DFT results

Q: What does MACE-MPA-0 (machine-learned potential) give for Zn2HgO3 (space group C2/m)?
A: The E_f is -0.9 eV per atom.

Q: What does DFT (LDA) give for Cs4Li2PBi (space group Amm2)?
A: The average electron effective mass is 0.17 m₀.